Relaxed structures from a DFT study of these cases:
- Cu on Ga's site with added H near the interface of amorphous SiO2 on amorphous InGaZnO4
- Cu on Ga's site near the interface of amorphous SiO2 on amorphous InGaZnO4

They can include metastable forms and reference structures, such as a clean host or a free molecule. Learned potentials proposed many of the starting structures, and made any amorphous part.

A periodic cell (CuGa19HIn20O150Si35Zn20, charge -1), relaxed in HSE06:
246
Lattice="11 0 0 0 11 0 0 0 26.3236" pbc="T T T"
O 7.641 9.93 0.14
Si 9.332 10.02 0.081
O 9.78 0.499 0.336
O 6.743 1.865 0.351
O 4.666 3.738 0.52
O 1.56 7.476 0.523
Zn 8.879 2.101 0.57
Zn 0.459 5.763 0.623
Ga 6.308 0.135 0.693
O 2.196 2.497 0.708
O 2.195 10.474 0.798
In 5.401 5.768 0.901
O 9.551 6.011 0.988
O 6.668 7.415 1.115
O 9.995 9.007 1.181
In 8.642 7.542 1.898
Zn 2.984 3.859 2.007
Ga 0.946 8.643 1.967
In 1.955 0.99 2.198
O 9.074 3.147 2.155
O 1.066 4.697 2.208
O 6.104 10.722 2.441
O 4.336 5.357 2.654
Zn 4.678 9.328 2.734
O 2.751 8.411 2.828
Ga 10.694 3.561 2.869
O 6.017 2.773 3.098
O 10.986 7.425 3.111
O 0.803 10.203 3.116
O 0.46 1.95 3.288
O 3.573 10.893 3.308
O 3.145 2.489 3.441
Zn 7.909 2.436 3.493
Ga 5.587 4.434 3.744
Zn 3.69 6.94 3.748
O 8.195 8.478 3.668
Zn 7.453 10.234 3.832
In 5.094 1.153 3.985
O 7.042 5.531 3.954
Zn 0.777 5.84 4.009
Ga 2.31 9.819 4.146
O 8.637 0.722 4.218
O 5.184 8.138 4.234
O 10.332 4.467 4.476
In 10.707 0.535 4.64
In 9.969 8.104 4.816
Zn 6.863 7.329 4.85
O 2.475 6.08 4.968
Ga 2.619 2.171 5.196
O 6.178 10.8 5.215
O 1.822 0.503 5.374
O 7.375 2.941 5.42
O 4.809 4.471 5.411
In 8.295 4.86 5.553
O 2.763 8.957 5.666
O 10.648 9.764 5.739
O 4.337 1.847 5.884
O 8.598 6.911 5.859
Zn 5.057 9.297 5.96
O 0.258 6.906 6.058
O 1.909 3.543 6.24
Zn 10.913 3.595 6.225
O 10.216 1.769 6.31
Ga 3.251 4.915 6.319
In 8.048 1.127 6.35
Ga 1.988 7.458 6.46
Ga 5.731 3.343 6.62
O 6.181 7.918 6.973
O 9.604 4.699 7.231
In 2.053 10.434 7.244
O 6.848 4.641 7.384
O 3.239 6.402 7.436
O 8.249 10.372 7.429
O 6.214 1.698 7.537
Ga 10.073 6.535 7.489
Zn 10.144 9.697 7.641
O 4.25 10.135 7.585
Ga 4.523 0.95 7.672
O 4.04 3.831 7.867
Ga 7.549 8.722 7.918
O 1.518 8.543 7.986
O 2.751 1.284 8.104
Zn 5.112 6.854 8.236
O 9.256 8.021 8.263
Zn 10.468 1.622 8.354
O 8.568 2.133 8.42
Ga 2.427 3.011 8.532
O 0.396 10.914 8.485
Ga 8.062 3.969 8.616
O 0.416 6.09 8.763
O 0.616 3.208 8.898
Ga 6.902 1.436 9.315
In 2.071 7.166 9.46
O 5.052 0.782 9.627
O 4.083 7.88 9.595
O 6.867 9.091 9.615
Zn 4.918 4.098 9.692
Ga 10.738 4.668 9.708
O 8.95 4.97 9.845
In 4.807 9.73 9.819
O 6.684 3.227 9.883
O 5.678 5.909 9.988
Zn 0.991 10.022 10.228
O 3.212 3.163 10.294
O 7.591 0.664 10.826
O 2.991 5.862 10.787
H 8.961 6.95 10.76
In 8.422 9.724 10.878
O 2.935 10.363 10.909
O 10.291 10.637 10.884
In 3.426 1.336 11.232
Cu 7.008 5.429 11.219
Ga 4.539 6.76 11.242
O 1.326 8.279 11.17
O 0.334 5.045 11.446
O 9.229 7.609 11.419
O 9.595 2.595 11.496
Zn 2.162 4.289 11.537
In 7.534 2.547 11.838
Ga 10.58 1.124 11.955
O 1.322 1.768 12.02
O 4.755 8.489 12.087
O 5.443 2.182 12.183
In 0.235 6.987 12.417
Zn 10.012 4.11 12.625
O 7.563 4.466 12.718
In 2.73 9.053 12.767
O 7.573 9.47 12.78
O 4.538 5.736 13.089
O 3.505 1.096 13.385
Zn 8.501 7.8 13.355
O 9.941 0.124 13.47
O 2.405 4.25 13.489
O 2.17 6.953 13.456
Ga 5.791 9.148 13.539
Si 5.073 1.482 13.621
O 9.938 5.767 13.717
O 10.321 8.436 13.69
O 5.917 0.088 13.763
Zn 7.916 0.15 13.767
O 1.338 10.127 13.822
Si 3.092 5.682 13.899
In 1.786 2.24 14.043
In 5.974 4.373 14.036
O 8.141 2.048 14.058
O 10.716 2.843 14.078
Si 10.799 9.905 14.168
O 6.795 7.732 14.392
O 4.12 9.183 14.566
O 5.279 2.603 14.733
Si 9.384 2.58 14.969
Si 9.667 5.509 15.303
O 8.989 4.056 15.547
O 3.411 5.693 15.491
O 6.312 5.437 15.682
Si 7.033 6.834 15.744
O 10.323 10.034 15.732
O 8.658 6.669 15.817
O 2.01 2.14 16.022
O 0.059 5.604 16.112
Si 4.021 9.741 16.097
O 9.721 1.579 16.2
O 2.73 10.635 16.43
O 5.358 10.604 16.354
O 7.879 10.806 16.521
Si 9.487 0.045 16.66
O 4.425 3.792 17.04
Si 3.603 5.162 17.004
O 6.531 7.645 17.038
Si 2.434 1.083 17.124
O 4.067 8.548 17.18
Si 6.496 0.212 17.288
O 6.297 1.812 17.412
O 2.117 4.956 17.637
Si 0.599 5.501 17.618
Si 4.954 2.572 17.928
Si 5.161 7.603 17.893
O 3.758 1.492 17.985
O 4.438 6.171 17.962
O 1.275 0.93 18.24
O 9.917 10.794 18.188
O 0.588 6.997 18.253
O 10.61 4.558 18.494
O 6.441 10.588 18.783
Si 10.921 0.719 19.055
O 10.087 2.083 19.295
O 5.343 3.13 19.401
O 5.66 8.13 19.352
O 2.601 8.126 19.618
Si 1.161 7.388 19.698
Si 10.352 3.592 19.759
Si 5.837 9.644 19.935
O 4.319 10.005 20.395
O 0.263 0.032 20.467
O 3.119 3.993 20.472
O 1.356 6.036 20.547
O 0.16 8.398 20.467
O 0.657 3.533 20.694
Si 4.704 3.855 20.672
O 9.12 4.121 20.687
O 5.241 5.372 20.862
Si 3.32 8.839 20.889
Si 1.775 4.59 21.101
Si 0.589 9.715 21.321
O 6.724 9.774 21.266
O 2.152 9.573 21.725
O 4.041 7.67 21.762
O 5.005 2.993 22
Si 5.002 6.41 22.075
Si 8.837 3.944 22.269
O 6.473 6.939 22.423
O 7.576 2.978 22.504
O 1.906 4.758 22.692
O 10.804 9.788 22.704
O 8.893 8 22.818
Si 6.753 10.339 22.799
O 6.084 0.809 22.891
Si 6.138 2.408 22.983
O 10.176 3.42 22.997
O 8.524 5.377 23.002
O 8.331 10.562 23.129
Si 7.849 6.848 23.215
O 4.363 5.562 23.323
Si 9.427 9.421 23.412
O 6.088 9.323 23.834
Si 2.915 5.07 23.898
O 5.813 2.9 24.488
Si 10.585 3.436 24.571
O 2.372 6.354 24.732
O 0.756 2.353 24.814
O 2.97 3.698 24.764
O 7.59 6.888 24.819
O 9.708 9.321 24.987
O 3.013 0.929 25.077
O 2.843 9.084 25.075
O 10.909 4.922 25.171
O 9.154 3.16 25.313
Si 2.267 2.364 25.419
In 8.719 5.245 25.642
In 6.198 8.428 25.638
Si 2.759 7.582 25.719
Si 3.195 10.489 25.864
Si 5.977 3.195 26.07
O 4.312 7.273 26.19
O 6.901 4.531 26.31
O 4.802 10.306 26.29

A periodic cell (CuGa19HIn20O150Si35Zn20, charge -1), relaxed in HSE06:
246
Lattice="11 0 0 0 11 0 0 0 26.3236" pbc="T T T"
O 7.623 9.966 0.141
Si 9.313 10.067 0.072
O 9.75 0.547 0.345
O 6.718 1.902 0.37
O 4.648 3.773 0.538
O 1.555 7.498 0.507
Zn 8.847 2.146 0.592
Zn 0.453 5.801 0.588
Ga 6.285 0.166 0.69
O 2.186 2.501 0.696
O 2.14 10.466 0.778
In 5.411 5.802 0.931
O 9.548 6.05 0.981
O 6.676 7.449 1.115
O 9.999 9.052 1.157
In 8.651 7.592 1.893
Ga 0.938 8.708 1.92
Zn 3.001 3.876 1.976
In 1.929 1.008 2.177
O 9.054 3.217 2.167
O 1.071 4.732 2.171
O 6.083 10.786 2.442
O 4.327 5.393 2.669
Zn 4.654 9.385 2.704
Ga 10.702 3.605 2.836
O 2.722 8.458 2.811
O 10.972 7.477 3.079
O 0.767 10.249 3.101
O 0.434 1.986 3.248
O 6.009 2.835 3.155
O 3.538 10.932 3.284
O 3.133 2.52 3.418
Zn 7.878 2.511 3.501
O 8.202 8.578 3.636
Zn 3.669 6.991 3.727
Ga 5.578 4.501 3.785
Zn 7.433 10.316 3.843
O 7.038 5.608 3.883
Zn 0.804 5.903 3.93
In 5.05 1.201 3.984
Ga 2.272 9.861 4.128
O 5.162 8.19 4.191
O 8.587 0.839 4.25
O 10.373 4.526 4.45
In 10.68 0.615 4.632
Zn 6.865 7.41 4.806
In 9.985 8.181 4.788
O 2.449 6.135 4.939
Ga 2.598 2.204 5.174
O 6.138 10.857 5.204
O 1.793 0.547 5.352
In 8.438 4.963 5.36
O 7.357 3.163 5.53
O 4.803 4.567 5.452
O 2.711 9.01 5.656
O 10.612 9.848 5.717
O 8.603 6.976 5.772
O 4.302 1.894 5.878
Zn 5.05 9.325 5.915
O 0.254 7.008 6.079
O 1.877 3.59 6.168
O 10.199 1.857 6.287
Zn 10.905 3.672 6.302
Ga 3.183 4.944 6.284
In 8.03 1.272 6.368
Ga 1.983 7.517 6.478
Ga 5.701 3.482 6.709
O 6.223 7.949 6.862
O 9.512 4.8 7.202
In 2.052 10.481 7.226
O 3.239 6.43 7.389
O 8.184 10.472 7.404
O 6.194 1.806 7.534
Ga 10.09 6.6 7.507
O 4.265 10.128 7.542
Ga 4.561 0.947 7.646
Zn 10.071 9.828 7.602
O 6.566 4.872 7.685
O 3.983 3.889 7.904
Ga 7.542 8.778 7.856
Zn 5.297 6.611 8.005
O 2.793 1.281 8.111
O 1.655 8.59 8.089
O 9.264 8.111 8.184
Zn 10.448 1.668 8.343
O 8.553 2.207 8.38
O 0.382 10.964 8.426
Ga 2.449 2.994 8.571
Ga 7.971 4.036 8.672
O 0.458 6.113 8.728
O 0.631 3.242 8.802
Ga 6.938 1.372 9.329
In 2.238 7.072 9.418
O 4.41 7.59 9.518
O 5.126 0.673 9.58
O 6.897 9.076 9.557
Ga 10.78 4.688 9.674
In 4.822 9.585 9.706
Zn 4.924 4.038 9.769
O 6.69 3.16 9.884
O 9 4.886 9.88
Zn 1.036 9.864 10.102
O 3.236 3.062 10.319
O 5.847 5.584 10.612
O 3.115 5.754 10.726
O 7.744 0.629 10.799
O 2.991 10.24 10.781
O 10.368 10.482 10.836
In 8.478 9.565 10.854
O 1.422 8.169 11.131
In 3.475 1.201 11.172
H 6.402 5.115 11.293
O 0.46 5.005 11.371
Ga 4.582 6.688 11.369
O 9.704 2.527 11.506
O 9.246 7.589 11.492
Zn 2.266 4.249 11.561
Cu 8.29 5.993 11.721
In 7.634 2.586 11.785
Ga 10.619 0.976 11.888
O 1.353 1.647 11.996
O 5.536 2.092 12.142
O 4.722 8.434 12.11
In 0.159 6.985 12.34
O 7.31 4.53 12.491
Zn 10.425 3.919 12.633
O 7.512 9.457 12.722
In 2.706 8.962 12.78
O 4.48 5.715 13.162
O 3.566 1.009 13.309
O 9.934 0.032 13.422
Zn 8.507 7.897 13.407
O 2.384 4.176 13.514
O 2.12 6.889 13.456
Zn 7.922 0.156 13.615
Si 5.121 1.443 13.58
Ga 5.769 9.148 13.555
O 10.131 5.574 13.679
O 5.948 0.061 13.825
O 10.374 8.367 13.805
O 1.349 10.124 13.81
Si 3.026 5.631 13.948
In 1.848 2.077 14.021
O 8.176 2.055 13.98
In 5.944 4.352 14.008
O 10.797 2.701 14.143
Si 10.815 9.867 14.19
O 6.773 7.821 14.484
O 4.089 9.169 14.569
O 5.249 2.584 14.686
Si 9.398 2.532 14.952
Si 9.728 5.446 15.24
O 9.01 4.017 15.499
O 3.347 5.652 15.538
O 6.325 5.42 15.635
O 8.692 6.628 15.653
Si 7.063 6.808 15.731
O 10.351 10.058 15.749
O 2.085 2.027 15.997
O 0.067 5.561 16.132
Si 4.026 9.674 16.118
O 9.643 1.558 16.219
O 5.335 10.576 16.373
O 2.72 10.519 16.527
O 7.866 10.739 16.561
Si 9.463 0.02 16.678
O 4.396 3.737 17.044
Si 3.583 5.116 17.043
Si 2.448 1.005 17.149
O 6.636 7.502 17.124
O 4.155 8.444 17.148
Si 6.484 0.175 17.298
O 6.287 1.779 17.416
Si 0.585 5.474 17.64
O 2.104 4.928 17.702
Si 4.941 2.528 17.94
Si 5.225 7.514 17.913
O 3.76 1.432 18.021
O 4.462 6.1 17.992
O 1.258 0.935 18.24
O 9.909 10.778 18.205
O 0.555 6.977 18.259
O 10.586 4.539 18.511
O 6.422 10.562 18.797
Si 10.912 0.71 19.061
O 10.072 2.067 19.317
O 5.324 3.104 19.41
O 5.669 8.09 19.374
O 2.572 8.106 19.608
Si 1.128 7.379 19.7
Si 10.335 3.576 19.776
Si 5.82 9.613 19.94
O 4.298 9.969 20.385
O 0.274 0.03 20.472
O 3.108 4.016 20.473
O 0.133 8.398 20.465
O 1.315 6.035 20.565
O 0.643 3.525 20.711
Si 4.69 3.845 20.673
O 9.098 4.11 20.694
O 5.261 5.35 20.871
Si 3.298 8.808 20.879
Si 1.756 4.592 21.106
Si 0.58 9.707 21.321
O 6.693 9.767 21.279
O 2.139 9.541 21.73
O 4.017 7.636 21.75
O 4.966 2.985 22.01
Si 4.998 6.396 22.071
Si 8.809 3.951 22.274
O 6.456 6.954 22.428
O 7.54 3 22.521
O 1.896 4.758 22.698
O 10.793 9.796 22.703
O 8.877 8.018 22.82
Si 6.732 10.351 22.801
O 6.061 0.819 22.905
Si 6.105 2.418 22.994
O 10.144 3.42 23.005
O 8.511 5.393 22.999
O 8.312 10.583 23.111
Si 7.836 6.863 23.212
O 4.363 5.55 23.323
Si 9.409 9.445 23.402
O 6.073 9.344 23.849
Si 2.914 5.064 23.896
O 5.779 2.91 24.5
Si 10.563 3.452 24.573
O 2.38 6.346 24.74
O 0.732 2.367 24.814
O 2.964 3.69 24.759
O 7.581 6.907 24.817
O 9.684 9.368 24.979
O 2.982 0.924 25.07
O 2.845 9.085 25.062
O 10.893 4.943 25.159
O 9.136 3.189 25.33
Si 2.246 2.365 25.407
In 8.704 5.272 25.646
In 6.195 8.443 25.641
Si 2.763 7.586 25.713
Si 3.167 10.489 25.86
Si 5.951 3.226 26.076
O 4.313 7.288 26.199
O 6.879 4.559 26.308
O 4.767 10.326 26.318

A periodic cell (Ga20In20O150Si35Zn20), relaxed in r2SCAN:
245
Lattice="11 0 0 0 11 0 0 0 26.3236" pbc="T T T"
Si 9.325 10.064 0.117
O 4.755 10.28 0.08
O 7.63 9.95 0.17
O 6.731 1.875 0.381
O 9.764 0.534 0.47
O 1.545 7.454 0.506
Zn 8.844 2.138 0.62
O 4.645 3.719 0.574
Zn 0.449 5.756 0.607
Ga 6.297 0.144 0.738
O 2.158 2.482 0.736
O 2.107 10.412 0.817
In 5.393 5.782 0.921
O 9.54 5.998 0.984
O 6.606 7.474 1.16
O 10.002 9.008 1.178
In 8.61 7.544 1.871
Ga 0.935 8.675 1.908
Zn 3.008 3.845 1.988
In 1.925 0.972 2.212
O 9.069 3.202 2.207
O 1.085 4.698 2.201
O 6.094 10.759 2.502
O 4.309 5.364 2.676
Zn 4.66 9.33 2.666
O 2.744 8.408 2.821
Ga 10.725 3.562 2.869
O 0.013 7.411 3.071
O 6.043 2.788 3.163
O 0.763 10.188 3.163
O 3.551 10.891 3.324
O 0.481 1.968 3.356
Zn 7.9 2.429 3.51
O 3.171 2.501 3.467
Zn 3.71 6.957 3.746
O 8.187 8.494 3.661
Ga 5.575 4.457 3.755
Zn 7.462 10.246 3.842
O 7.033 5.58 3.883
Zn 0.855 5.859 3.929
In 5.08 1.159 4.022
Ga 2.3 9.786 4.14
O 8.595 0.771 4.245
O 5.175 8.195 4.231
O 10.418 4.464 4.515
In 10.668 0.54 4.671
Zn 6.878 7.362 4.82
In 10.002 8.108 4.759
O 2.49 6.074 4.97
Ga 2.592 2.136 5.188
In 8.432 4.876 5.324
O 6.254 10.857 5.316
O 1.769 0.495 5.426
O 4.802 4.482 5.429
O 7.346 3.065 5.607
O 2.749 8.974 5.699
O 8.661 6.883 5.832
O 10.455 9.788 5.777
Zn 5.092 9.31 5.945
O 4.286 1.785 5.954
O 0.313 6.962 6.064
O 1.882 3.476 6.326
Zn 10.866 3.531 6.306
Ga 3.21 4.89 6.289
In 7.928 1.088 6.399
O 10.092 1.746 6.361
Ga 2.029 7.468 6.506
Ga 5.703 3.431 6.708
O 6.268 7.919 6.851
O 9.482 4.679 7.247
In 2.108 10.418 7.271
O 3.308 6.389 7.421
Ga 10.156 6.479 7.44
O 6.569 4.898 7.64
O 4.332 10.073 7.631
Ga 4.592 0.9 7.724
O 6.189 1.809 7.673
Zn 10.068 9.72 7.662
O 8.139 10.404 7.764
O 4.003 3.842 7.873
Zn 5.329 6.552 7.932
Ga 7.615 8.617 7.882
O 1.722 8.502 8.163
O 2.832 1.197 8.326
O 9.339 7.928 8.277
Zn 10.384 1.558 8.361
Ga 2.365 2.984 8.411
O 0.396 10.887 8.402
Ga 8.008 4.067 8.544
O 8.531 2.231 8.575
O 0.535 5.962 8.69
O 0.537 3.134 8.828
In 2.36 6.9 9.437
Ga 6.916 1.517 9.505
O 4.614 7.485 9.583
Ga 10.782 4.609 9.721
O 5.205 0.608 9.761
Zn 4.8 4.077 9.763
O 8.916 5.155 9.81
O 7.192 8.426 9.751
In 4.799 9.522 9.823
O 6.63 3.39 9.93
Zn 0.959 9.689 9.993
O 3.118 3.067 10.224
Ga 8.101 6.771 10.364
O 3.596 5.527 10.64
O 2.865 10.13 10.744
O 10.365 10.582 10.739
In 8.469 9.786 10.843
In 3.094 1.144 10.87
O 7.788 0.883 11.059
O 1.437 8.051 11.062
O 0.6 5.091 11.313
O 6.596 5.971 11.338
O 9.772 2.891 11.394
Ga 4.797 6.721 11.486
O 9.192 7.602 11.544
Zn 2.407 4.256 11.572
Ga 10.475 1.169 11.694
In 7.729 3.13 11.781
O 1.225 1.731 11.9
O 4.747 8.549 12.052
In 0.149 7.014 12.336
O 5.713 2.708 12.417
O 7.185 5.172 12.476
Zn 10.835 3.976 12.734
In 2.669 9.052 12.746
O 7.523 9.553 12.7
O 3.585 1.177 12.946
Zn 7.825 0.482 13.224
O 4.412 5.843 13.202
O 9.845 0.238 13.264
Si 5.057 1.629 13.496
O 2.264 4.326 13.489
O 2.07 7.047 13.497
Zn 8.496 8.021 13.462
Ga 5.76 9.314 13.507
O 5.912 0.247 13.602
O 10.165 5.636 13.627
O 10.396 8.572 13.636
O 1.302 10.424 13.737
O 8.156 2.371 13.852
In 1.765 1.727 13.966
In 5.681 4.304 14.016
Si 2.933 5.745 13.968
Si 10.734 10.091 14.054
O 10.819 2.712 14.168
O 6.659 7.888 14.388
O 4.04 9.336 14.483
O 4.938 2.544 14.801
Si 9.373 2.677 14.916
Si 9.733 5.582 15.189
O 8.654 6.789 15.436
O 9.048 4.158 15.499
O 6.384 5.402 15.508
O 3.308 5.726 15.545
Si 6.999 6.852 15.606
O 10.278 10.226 15.608
O 2.077 2.052 15.906
O 0.028 5.747 16.129
Si 4.002 9.762 16.07
O 9.478 1.666 16.165
O 5.317 10.665 16.279
O 2.682 10.574 16.507
Si 9.391 0.117 16.619
O 7.818 10.754 16.568
O 6.591 7.483 17.034
Si 2.431 1.079 17.115
O 4.38 3.83 17.052
Si 3.521 5.178 17.058
O 4.154 8.503 17.056
Si 6.439 0.244 17.267
O 6.277 1.854 17.364
Si 0.527 5.542 17.645
O 2.036 4.957 17.685
Si 4.935 2.598 17.916
Si 5.199 7.569 17.862
O 3.751 1.498 17.974
O 4.389 6.183 17.991
O 9.927 10.844 18.11
O 1.234 1.07 18.198
O 0.524 7.025 18.302
O 10.52 4.58 18.479
O 6.326 10.646 18.771
Si 10.896 0.769 19.018
O 10.018 2.101 19.301
O 5.665 8.153 19.307
O 5.333 3.143 19.395
O 2.557 8.127 19.636
Si 1.108 7.404 19.746
Si 10.3 3.613 19.759
Si 5.789 9.663 19.924
O 0.282 0.048 20.403
O 3.105 4.053 20.416
O 4.271 9.997 20.398
O 0.107 8.419 20.506
O 1.295 6.054 20.604
O 0.635 3.538 20.655
Si 4.686 3.885 20.658
O 9.092 4.157 20.716
O 5.252 5.393 20.866
Si 3.278 8.836 20.912
Si 1.753 4.591 21.089
Si 0.556 9.757 21.319
O 6.681 9.783 21.259
O 4.02 7.669 21.776
O 2.111 9.576 21.752
O 4.945 3.028 22.003
Si 4.995 6.417 22.091
Si 8.806 3.968 22.297
O 7.521 3.03 22.532
O 6.462 6.964 22.452
O 1.912 4.683 22.687
O 10.742 9.899 22.682
Si 6.687 10.363 22.794
O 6.02 0.837 22.855
O 8.881 8.045 22.862
Si 6.08 2.434 22.984
O 10.145 3.411 23.011
O 8.523 5.404 23.064
O 8.258 10.599 23.152
O 4.359 5.548 23.332
Si 7.838 6.886 23.251
Si 9.393 9.493 23.424
O 6.004 9.366 23.843
Si 2.906 5.042 23.895
O 5.752 2.885 24.508
Si 10.569 3.408 24.583
O 2.338 6.341 24.695
O 0.741 2.32 24.818
O 2.957 3.687 24.799
O 7.571 6.933 24.859
O 9.716 9.433 24.997
O 3 0.906 25.134
O 2.833 9.071 25.078
O 10.91 4.895 25.18
O 9.135 3.134 25.333
Si 2.247 2.349 25.44
In 8.704 5.239 25.621
In 6.153 8.45 25.643
Si 2.74 7.554 25.695
Si 3.156 10.457 25.904
Si 5.944 3.192 26.084
O 4.292 7.246 26.166
O 6.871 4.536 26.3
